YHf$_{3}$N$_{4}$ in P6$_{3}$/mmc | HSE06 | lowest optical phonon at the zone centre (negative if imaginary) 51.24 cm⁻¹
SnSiAs$_{2}$ in I$\bar{4}$2d | vdW-DF-cx | lowest optical phonon at the zone centre (negative if imaginary) 41.42 cm⁻¹
Mn$_{2}$Sb$_{3}$ in R$\bar{3}$c | PBEsol | lowest optical phonon at the zone centre (negative if imaginary) 71.61 cm⁻¹
Ta$_{2}$CrOs in P4/mmm | PBEsol | lowest optical phonon at the zone centre (negative if imaginary) 107.3 cm⁻¹
KSrAs in P4/nmm | LDA | lowest optical phonon at the zone centre (negative if imaginary) 19.34 cm⁻¹
C10Br8N2 in P21/c, at 1 GPa | r²SCAN+D3(BJ) | lowest optical phonon at the zone centre (negative if imaginary) 19.91 cm⁻¹
Ta$_{6}$ZnAu in P4/mmm | PET-OMAD-S (machine-learned potential) | lowest optical phonon at the zone centre (negative if imaginary) 29.81 cm⁻¹
Zr$_{3}$Ni$_{4}$Sb$_{2}$As$_{2}$ in I$\bar{4}$2m | MACE-MPA-0 (machine-learned potential) | lowest optical phonon at the zone centre (negative if imaginary) 105.3 cm⁻¹
TiPtRu$_{2}$ in P2$_{1}$/m | PBEsol | lowest optical phonon at the zone centre (negative if imaginary) 103.6 cm⁻¹
double perovskite Ba2MgUO6, biaxially strained by +3% in the (111) plane | r²SCAN | lowest optical phonon at the zone centre (negative if imaginary) -55.38 cm⁻¹ | mean electronic relative permittivity 4.025 | long-wavelength refractive index (mean over directions) 2.006 | birefringence (extraordinary less ordinary index) -0.011
Ca$_{6}$Ga$_{2}$O in Fm$\bar{3}$m | SevenNet-l3i5 (machine-learned potential) | lowest optical phonon at the zone centre (negative if imaginary) -97.69 cm⁻¹
Mn2AlIn in P4/mmm | PET-OMat-S (machine-learned potential) | lowest optical phonon at the zone centre (negative if imaginary) -56.60 cm⁻¹
Ru$_{7}$Pb$_{3}$ in C2/m | PBEsol | lowest optical phonon at the zone centre (negative if imaginary) -106.2 cm⁻¹
Rh$_{3}$Zn$_{2}$In in P4/mmm | PBEsol | lowest optical phonon at the zone centre (negative if imaginary) 102.1 cm⁻¹
Co$_{2}$PtFe$_{8}$ in C2/m | MACE-MPA-0 (machine-learned potential) | lowest optical phonon at the zone centre (negative if imaginary) 111.6 cm⁻¹
C$_{4}$H$_{5}$N$_{3}$O$_{5}$ in P$\bar{1}$ | HSE06+D3(BJ) | lowest optical phonon at the zone centre (negative if imaginary) 62.54 cm⁻¹
FeCoPtPd in Pmmm | PBEsol | lowest optical phonon at the zone centre (negative if imaginary) 111.7 cm⁻¹
K$_{2}$Au$_{2}$HfTe$_{4}$ in C222 | PET-MAD-S 1.6 (machine-learned potential) | lowest optical phonon at the zone centre (negative if imaginary) 16.77 cm⁻¹
Fe2S3 in P21/m | PBEsol | lowest optical phonon at the zone centre (negative if imaginary) -99.38 cm⁻¹
MgZn5Se6 in P3m1 | MACE-MPA-0 (machine-learned potential) | lowest optical phonon at the zone centre (negative if imaginary) 29.18 cm⁻¹
Ge$_{2}$SnSeTe$_{2}$ in Immm | PET-OMat-S (machine-learned potential) | lowest optical phonon at the zone centre (negative if imaginary) -90.66 cm⁻¹
NaLaTi$_{2}$O$_{6}$ in P4/mmm | SevenNet-0 (machine-learned potential) | lowest optical phonon at the zone centre (negative if imaginary) -72.76 cm⁻¹
BaAg$_{2}$ZnSb in Imm2 | PBEsol | lowest optical phonon at the zone centre (negative if imaginary) 37.48 cm⁻¹
BaPtTeO$_{6}$ in P312 | PBEsol | lowest optical phonon at the zone centre (negative if imaginary) 89.51 cm⁻¹